Simulation summary

Q: What does HSE06 on r2SCAN geometries give for an O atom (bonded to 2 In and 2 Ga; 3.54 Å from the defect) at an O vacancy holding one H (charge -1; as H on metal; the missing O was bonded to 4 In; nearest metals In at 1.8 Å, In at 2.1 Å, In at 2.5 Å, In at 2.5 Å and Ga at 3.4 Å) in amorphous In-Ga-Zn oxide (In:Ga:Zn = 4:1:1) (remark: such values missed their lab check; a learned potential made the glass; it may ionize in a larger cell; metals trap two of the electrons, and in HSE06 such forms are almost never as stable as charge +1)?
A: The oxygen-17 quadrupolar coupling C_Q is 4.89 MHz.

Q: What does PBEsol ΔSCF on r2SCAN geometries give for the complex formed by P-site S and P-site N (S_P–N_P) in zinc-blende InP (charge +1, atom: S with 4 In at 2.64 to 2.70 Å, part of the defect) (remark: such values missed their lab check, which had only other elements; one k-point can split like atoms by about 0.3 eV)?
A: The S 2p BE shift referenced to the sulfur-on-phosphorus defect with charge +1 is -0.06 eV.

Q: What does ωB97M-V//r2SCAN+rVV10 give for the reaction Hf* + 4 F* + 4 Hhfac(g) → Hf vacancy + Hf(hfac)4(g) + 4 HF(g) at a top Hf atom (originally bonded to 6 F; already out on the surface, 6.3 Å from its lattice site) on fluorinated (-111) facet of m-HfO2 carrying 18.3 F per square nanometre (rebuilt surface geometry, in-plane cell area 1.31 nm²) (remark: r2SCAN+rVV10 missed its lab check on which materials etch; the surface has many rebuilt forms, and lower ones may exist; the surface is metastable, as it has a lower form)?
A: The net reaction energy per atom removed is 1.62 eV.

Task: estimate the RPBE on r2SCAN geometries result for Au-site Mo (Mo_Au) in Al2Au in Fm-3m, #225 (element-rich limits at μ_i = μ_i(pure element) or where a vacancy formation energy reaches zero, other compounds neglected) (remark: not checked against measurements).
Answer: Mo impurity formation energy in the Au-rich limit, referenced to bulk Mo 2.74 eV and Mo impurity formation energy in the Al-rich limit, referenced to bulk Mo 1.49 eV

Q: What does RPBE at r2SCAN's lattice give for the complex formed by H in an interstitial position and a vacancy on the O sublattice (H_i–V_O) in hexagonal GeO2 (charge state +1, C1 symmetry)?
A: The H–O bond length at the defect is 1.000 Å and the H···A distance (A = nearest acceptor faced by the defect H, here O) is 1.883 Å.

Task: estimate the r²SCAN result for dissolved Li in TaN in P-6m2 (rich limits set by the pure elements or spontaneous vacancies, ignoring other compounds) (remark: this method missed its lab check; a structure wasn't relaxed in its final electronic state; this route is in doubt).
Answer: equilibrium activation energy Q for diffusion via Ta vacancies in the Ta-rich limit, measured from its lowest-energy site 5.66 eV and Q (V_Ta mechanism, equilibrium, N-rich, from the most stable site) 3.01 eV

Task: estimate the optB86b-vdW on r2SCAN geometries result for Mg on Nb's site in Nb4N3 in I4/mmm (the lowest of the inequivalent sites) (remark: not checked against measurements).
Answer: heat of solution of magnesium (references: bulk Mg and bulk Nb) 0.34 eV

Q: What does B3LYP-D4/C-PCM give for the transition state in the aqueous cleavage of the Ga-O bond of Ga(OH)2(H2O)-OSn(OH)3 (a cluster model of an oxide of In, Ga, Zn or Sn, such as IGZO or ITO) by water (3 further explicit waters, in pure water, hydrolysis; at this point: Ga-O breaks)?
A: The length of the Ga–O bond to the leaving group is 2.888 Å and the magnitude of the imaginary frequency ν‡ is 32 1/cm.

Task: estimate the r2SCAN with semicore states result for an O atom (bonded to 1 In and 2 Ga at 1.81 to 2.18 Å) in amorphous In-Ga-Zn-O (In:Ga:Zn = 1:2:1) (quenched sample no. 6, free of defects) (remark: such values missed their lab check; a learned potential made the glass).
Answer: oxygen-17 quadrupolar coupling C_Q 4.82 MHz

Q: What does PBEsol on r2SCAN geometries give for interstitial Ir in amorphous La2O3 (charge 0 e, most stable site in each amorphous cell, cell-averaged) (remark: not checked against measurements; a learned potential made the glass; charge or spin leaves the guest in some cells; the glass settled further in some cells)?
A: The insertion energy relative to bulk Ir is 2.30 eV and the solution energy relative to a free Ir atom is -6.07 eV.

Q: What does r2SCAN+rVV10 give for the reaction GeH4(g) → GeH3* + H* (dissociative adsorption) at the two atoms of one dimer (bare Si and bare Si) on 3C-SiC(001)-2x1, H-covered except at the site (slab model with a 1.52 nm² lateral cell) (remark: not checked against measurements)?
A: The binding energy before reaction (negative if bound) is -0.53 eV and the reaction energy relative to the separated reactants is -3.22 eV.

Task: estimate the ωB97X-D3(BJ) result for the gas-phase oxidative addition Mo(EtCp)2 + CH3CH2I → Mo(C2H5)(EtCp)2I.
Answer: Hirshfeld charge q_Mo in reactant 1 0.36 e, C–I bond length (reacting bond, second reactant) 2.13 Å, C–I Mayer bond order in the second reactant (reacting bond) 1.03 and C Hirshfeld charge (reaction site, second reactant) -0.08 e